According to r²SCAN, K3VMo3O13·2H2O (C2/m, No. 12) has a calculated direct band gap of 3.23 eV.

At the r²SCAN level, CeCd(PO4)2 (I-4m2) shows a calculated direct band gap of 1.81 eV.

According to r²SCAN, Sr3Ag8Al3 (C2/m, No. 12) has a ρλ along the worst axis of 27.1 ×10⁻¹⁶ Ω m².

At the r²SCAN level, Ag8Sn3 (C2/m, No. 12) shows a N_4d(EF) of Ag in states/(eV·Ag atom) of 0.058, a N_5s(EF) of Sn in states/(eV·Sn atom) of 0.092 and a N_5p(EF) of Sn in states/(eV·Sn atom) of 0.58.

At the r²SCAN level, NbP4O12 (C2/c, No. 15) shows an average spin moment per Nb atom including induced moments of 1 Bohr magnetons.

According to r²SCAN, CuGaAl (P42/mmc, No. 131) has an interband contribution to ε2 at 3 eV of 14 and an interband contribution to ε2 at 5 eV of 5.7.

According to r²SCAN, La2MgSn (P4/mmm, No. 123) has a Sn 5p PDOS per atom integrated over occupied states of 3.0 and a tin 5p band centre (filled states only, Fermi level at zero) of -1.85 eV.

According to r2SCAN+rVV10, Sr3ZnO (Pm-3m, No. 221) has a C_abs/V of a small sphere in water (400–700 nm) of 30 μm²/μm³ and a C_abs/V of a small sphere in water (700–1350 nm) of 18 μm²/μm³.